unpassivated Al(111) surface, reaction SiH3* → SiH2* + H* (further dissociation; following SiH4 → SiH3* + H*; the grafted Si is bonded to one Al of the surface), 1.10 nm² supercell by RPBE//r²SCAN+rVV10 (remark: not checked against measurements) -> reaction energy to the product at the most stable site found 0.60 eV
Si-O bond breaking by HF2⁻(aq) in SiO2 modeled as a Si(OH)2F-OSi(OH)3 cluster, 2 added explicit waters, c(etchant) = 1 mol/L, associative path instead of the lowest path located by ωB97M-V/C-PCM//B3LYP-D4 (remark: this method missed its lab check) -> overall free-energy barrier ΔG‡ (25 °C, largest climb from the reactants or any earlier minimum) 45.4 kJ mol⁻¹
Ni(CH2CHCH2) adsorbed on silicon-terminated NiSi2(111) after deposition of 7.8 at./nm² of silicon, supercell area of 1.15 nm² by optB88-vdW//rev-vdW-DF2 (remark: the same calculation in rev-vdW-DF2 missed its lab check on clean surfaces; the surface itself rearranges) -> reaction energy of formation from solid nickel, gaseous CH4 and gaseous H2 1.88 eV, ΔΔE_ads vs. clean surface (positive = weaker binding) 0.22 eV
amorphous In-Zn oxide (In:Zn = 5:1), O atom (bonded to 3 In and 1 Zn; 2.91 Å from the defect) at an O vacancy holding one H (charge +1; as H on metal; the missing O was bonded to 3 In; nearest metals In at 1.9 Å, In at 2.0 Å, In at 2.1 Å, Zn at 3.5 Å and In at 3.5 Å) by LAK on r²SCAN geometries (remark: such values missed their lab check; a learned potential made the glass; the sign means little, as η is near 1) -> ¹⁷O quadrupolar coupling constant C_Q 1.78 MHz
atomic H adsorbed on Ni-terminated δ-Ni2Si(100) (axes b < a < c) precovered with 22.9 Ni per nm², 1.05 nm² cell by optB88-vdW//rev-vdW-DF2 (remark: the same calculation in rev-vdW-DF2 missed its lab check on clean surfaces) -> H2(g)-referenced formation energy -0.42 eV, ΔΔE_ads vs. clean surface (positive = weaker binding) -0.20 eV
β-Si3N4(0001) with 6.0 NH2 and 6.0 NH per nm², band of the wag of NH2 bonded to Hf and Si (the lower in wavenumber of 2 such; one mode per cell) at the reacting site before the step N-HfCl(NH2)2* + NH3 → N-Hf(NH2)3* + HCl (earlier: HfCl4 binds at N-H and loses Cl as HCl, then NH3 replaces the grafted group's Cl with NH2, releasing HCl (twice)), 1.5 nm² cell by rev-vdW-DF2 (remark: not checked against measurements) -> integrated IR absorption intensity per cell, polarised along the surface normal 64 km/mol
wurtzite AlN, pair made of the N vacancy and a Sc-on-Al substitution, charge +2, spin 1/2, about Cs symmetry, nucleus: Sc with 3 N at 2.01 to 2.06 Å, part of the defect and with the most spin by r²SCAN on HSE06 geometries (remark: transition-metal guests' couplings missed their lab check) -> isotropic component of the ⁴⁵Sc hyperfine interaction 209 MHz, axial anisotropic part b of the scandium-45 hyperfine tensor (A∥ = a + 2b) 24.9 MHz
Zn2SnO4 (P4122) with In on 3.12% of the Zn sites (7.7×10²⁰ cm⁻³), periodic array of neutral dopants, site beside 6 O, at the undoped r2SCAN lattice, site symmetry 2, no spin-orbit coupling by TASK on r²SCAN geometries (remark: not checked against measurements; another form is close in energy, and other methods may prefer it) -> VBM energy of the doped crystal relative to the pristine VBM, after alignment at the host cores -0.026 eV, band-unfolding weight of the VBM state 95 %, indium character of the valence band edge 0.0 %, CBM energy of the doped crystal relative to the pristine CBM, after alignment at the host cores -0.095 eV, spectral weight retained by the conduction band edge 99 %, In contribution to the conduction band minimum 1.7 %